LiRhF4 in Cmmm, +2.4% uniaxial strain along [010] / HSE / theoretical smallest direct gap 4.013 eV / strain energy 0.509 meV/atom / stress along the uniaxial loading direction (positive for tension) 0.511 GPa
Au2CdSiSe3Te in Cm, no. 8 / r²SCAN / average volume per atom 27 Å3/atom
V2MoAu in P4/mmm, no. 123 / PET-MAD-S 1.6 (machine-learned potential) / average volume per atom 15 Å3/atom
PtAg2Au in P4/mmm, no. 123 / EAM (force field) / average volume per atom 16 Å3/atom
NaZnP in P-6m2, no. 187 / GGA-PBEsol (remark: doubtful) / average high-frequency dielectric constant 8.968 / Tr(κ_L)/3 at room temperature 2.583 W m⁻¹ K⁻¹ / in-plane (⊥ c) lattice thermal conductivity at room temperature 3.231 W m⁻¹ K⁻¹ / κ_ph ∥ c at room temperature 1.286 W m⁻¹ K⁻¹ / average lattice thermal conductivity of the isotopically pure crystal at room temperature 2.607 W m⁻¹ K⁻¹ / directionally averaged long-wavelength refractive index 2.995
CoNi2Cu in P4/mmm, on the lattice of CoPt2Cu / r²SCAN / average nearest-neighbor distance ⟨d_NN⟩ 2.607 Å / average nearest-neighbor distance at the 12-coordinate Ni site 2.668 Å
Ti3Cr2 in R-3m, no. 166 / HISS / bulk elastic modulus 176 GPa
ZnNbF6 in P312, no. 149 / rSCAN (remark: doubtful: it includes the strain energy of another functional's geometry) / E_f -2.9 eV atom⁻¹
Cu2ZnSiO4 in C2/m, no. 12 / r2SCAN+D3(BJ) / average volume per atom 10 Å3/atom
WSi3C4 in Amm2, no. 38, ε_biax = -4.5% in the (001) plane / GGA-PBEsol / minimum optical phonon frequency ω_min at the Γ point (imaginary modes negative) 122.0 1/cm
Ti6Al2C in P4/mmm, no. 123 / optPBE-vdW / E_f -0.5 eV atom⁻¹
Cs2CdH4 in I4/mmm / WC / theoretical smallest direct gap 2.027 eV